[EAM (force field)] monoclinic Co4PdNi3 [C2/m], (010) facet, slab thickness = 5.0 Å: surface formation energy = 2.05 J m-2
[PET-OMAD-S (machine-learned potential)] tetragonal B5N4P [I-4], (100) facet, slab thickness = 9.0 Å: surface formation energy = 3.03 J m-2